Simulation summary

[r2SCAN+rVV10] SbOCl (P21/c): STH binding energy = 0.46 eV, hole polaron level above the VBM = 1.31 eV
[r2SCAN+rVV10] Ca3 O4 Sr1 (Cmmm, No. 65): STH binding energy = 0.30 eV, hole polaron level above the VBM = 1.11 eV
[r2SCAN] Br2 F1 Rb1 (P-6m2, No. 187): STH binding energy = 1.05 eV, hole polaron level above the VBM = 2.54 eV
[r2SCAN] F1 Na2 O2 Sc1 (P-3m1, No. 164): STH binding energy = 0.48 eV, hole polaron level above the VBM = 1.51 eV
[r2SCAN] Ba(BrO3)Br (Pnma): STH binding energy = 1.22 eV, hole polaron level above the VBM = 2.75 eV
[r2SCAN+rVV10] Al1 H1 O2 (Cmc21, No. 36): STH binding energy = 0.69 eV, hole polaron level above the VBM = 2.89 eV
[r2SCAN] pyrochlore La2Hf2O7 (Fd-3m): STH binding energy = 0.59 eV, hole polaron level above the VBM = 1.80 eV
[r2SCAN+rVV10] cubic perovskite LiBaF3: STH binding energy = 1.43 eV, hole polaron level above the VBM = 4.05 eV, activation energy for hole hopping = 0.21 eV